Computed values

cubic LiPtGa2 in Fm-3m by r2SCAN + spin-orbit coupling + Boltzmann transport (remark: the same calculation in r2SCAN missed its lab check) -> electron mean free path at 295 K, as ρλ over the phonon-limited resistivity 9.60 nm, current-weighted electron mean free path at 295 K 10.2 nm